Simulation summary

Calculations on a Hf atom (in C6H18HfN3OZn; bonded to O and 3 N) of the adsorbed product of the step Zn-O-H* + Hf(NMe2)4 → Zn-O-Hf(NMe2)3* + HNMe2 (earlier: ZnMe2 binds at O-H and loses Me as CH4, then H2O replaces the grafted group's Me with OH, releasing CH4) on OH-terminated α-cristobalite SiO₂(101) bearing 4.9 single Si–OH groups per square nanometer (coverage 0.61 per nm²) with r2SCAN on r2SCAN+rVV10 geometries (remark: the product may have lower forms) yield an atoms-in-molecules (AIM) charge on Hf in the ground state of 2.33 e, a Bader charge of Hf with the core hole (hole charge included) of 2.35 e and a number of electrons gained by the adsorbate on core-hole formation from Bader analysis, which overestimates the charge transfer of 0.10.
With r2SCAN on r2SCAN+rVV10 geometries, we obtain for a surface Hf atom (bonded to 6 O and H, and to C of the adsorbate; 1.5 Å below the adsorbate-free surface's top heavy atom; one of 2 alike) beside intact adsorbed AlMe3 on monoclinic HfO₂(-111) hydroxylated to 2.3 bridged and 2.3 terminal OH groups/nm² (coverage 0.76 per nm²) an atoms-in-molecules (AIM) charge on Hf in the ground state of 2.63 e, a Bader charge of Hf with the core hole (hole charge included) of 2.73 e and a range of initial-state Hf 4f7/2 core-level shifts among like atoms (max − min) of 0.14 eV.